Computed values

Within DFT-r2SCAN, the point defect Siᵢ in rhombohedral AlLaO₃ [R3̄c] is found to have a distance from the Si atom to its nearest neighbour, O (charge +4) of 1.59 Å, a distance from the Si atom to its nearest neighbour, O (charge +3) of 1.71 Å, a distance from the Si atom to its nearest neighbour, O (charge +2) of 1.78 Å, a distance from the Si atom to its nearest neighbour, O (charge +1) of 1.84 Å and a distance from the Si atom to its nearest neighbour, O (charge 0) of 1.87 Å.